Task: estimate the r2SCAN+rVV10 result for Pbam Ru5Si3(010) on I-4 ZnGa2S4(100).
Answer: shortest distance across the interface 2.14 Å and dipole potential step across the interface -1.33 eV

Task: estimate the r2SCAN+rVV10 result for Ccce AuSn4(110) on P63mc CdSe(10-10).
Answer: shortest distance across the interface 2.71 Å and dipole potential step across the interface -0.59 eV

Q: What does r2SCAN+rVV10 give for A15 Nb3Te (100) on a monoclinic AlGa3N4 (010) [wurtzite (11-20)] substrate?
A: The shortest distance across the interface is 1.96 Å and the dipole potential step across the interface is -0.70 eV.

Task: estimate the r2SCAN+rVV10 result for rock-salt InTe (100) on a monoclinic ScTaO4 (010) substrate.
Answer: shortest distance across the interface 2.29 Å and dipole potential step across the interface 0.16 eV

Task: estimate the r2SCAN+rVV10 result for P41212 Ti5Si4(100) on Pnma SrY2O4(100).
Answer: shortest distance across the interface 1.81 Å and dipole potential step across the interface 3.20 eV

Task: estimate the r2SCAN+rVV10 result for α-Ti3SiC2 (0001) on a trigonal CaMg2N2 (0001) substrate.
Answer: shortest distance across the interface 2.00 Å and dipole potential step across the interface 3.62 eV

Task: estimate the r2SCAN+rVV10 result for cubic V3Sn (100) on a tetragonal Ag2BaGeS4 (001) substrate.
Answer: shortest distance across the interface 2.29 Å and dipole potential step across the interface -0.12 eV

Q: What does r2SCAN+rVV10 give for Cmcm BaPd(010) on P-6m2 GaSe(0001)?
A: The shortest distance across the interface is 3.39 Å and the dipole potential step across the interface is -1.52 eV.

Task: estimate the r2SCAN+rVV10 result for hexagonal WN (0001) on a pyrochlore Ca2Ta2O7 (110) substrate.
Answer: shortest distance across the interface 1.87 Å and dipole potential step across the interface 1.34 eV

Task: estimate the r2SCAN+rVV10 result for Pnma NiGe(011) on R-3 SbI3(0001).
Answer: shortest distance across the interface 3.00 Å and dipole potential step across the interface 0.24 eV

Q: What does r2SCAN+rVV10 give for α-Ti2Se (010) on a zircon-type ZrSiO4 (100) substrate?
A: The shortest distance across the interface is 2.01 Å and the dipole potential step across the interface is 0.70 eV.

Q: What does r2SCAN+rVV10 give for I4/mcm CoSn2(101) on F-43m NbRuSb(110)?
A: The shortest distance across the interface is 2.51 Å and the dipole potential step across the interface is 0.59 eV.